Computed values

interstitial F at the coincidence interface of Pnma NiSi(010) with two sheets of graphene, 1.13 nm² per solute atom, 4:21 coincidence of surface unit cells, 12.6° in-plane rotation, strain in graphene of 2.4% and 1% | r2SCAN+rVV10 (remark: not checked against measurements; an idealized interface, with no sites tried inside the graphene) | free-surface segregation energy (interstitial, bulk NiSi reference, solute on the NiSi fracture face, negative = binding): -5.17 eV
interstitial H at the coincidence interface of Pnma NiSi(010) with Ta-terminated WC-type TaN(0001), area per solute 1.42 nm², supercell with 5:19 surface cells, rotation angle 7.4°, in-plane strains in TaN of 3.5% and -3% | r2SCAN meta-GGA (remark: not checked against measurements; an idealized interface, with no sites tried inside the TaN; the host has moments that may be an artifact; the conductor would break within itself first) | free-surface segregation energy (interstitial, bulk NiSi reference, solute on the NiSi fracture face, negative = binding): -1.49 eV